First-principles data

cross-layer V_Se–S_Se complex in freestanding single-layer 2H-WSe2
functional: HSE06 hybrid DFT
remark: such values missed their lab check
transition level above valence band (0/-1): 1.71 eV
transition level below conduction band (0/-1): 0.36 eV
transition level relative to the vacuum level (0/-1): -3.76 eV

Al4Sb3As in P-43m, O on Sb's site, an ordered alloy
functional: HSE06 hybrid DFT
remark: spin-orbit coupling matters here, and is left out; this method missed its lab check
transition level above valence band (+1/-1): 0.60 eV
transition level below conduction band (+1/-1): 0.83 eV

2H-MoSe2 in P63/mmc, Ce on Mo's site
functional: HSE06 hybrid DFT
remark: less sure for a partly filled d or f shell; not checked against measurements
transition level above valence band (0/-1): 0.17 eV
transition level below conduction band (0/-1): 1.25 eV
transition level above valence band (-1/-2): 0.70 eV
transition level below conduction band (-1/-2): 0.72 eV

O interstitial in low-density amorphous InGaZnO4 (5.24 g/cm³), at a site where it rests at charge 0 as a peroxide ion, with O bonded to Ga at 1.99 Å, In at 2.21 Å, and O bonded to Zn at 2.07 Å, In at 2.25 Å, Zn at 2.29 Å
functional: HSE06 (relaxed in HSE06)
remark: a learned potential made the glass; not checked against measurements, and a related check on crystals missed; one site in one model; includes a lasting rearrangement of the glass; a lower form of another sort isn't counted
transition level above valence band (-1/-2): 0.53 eV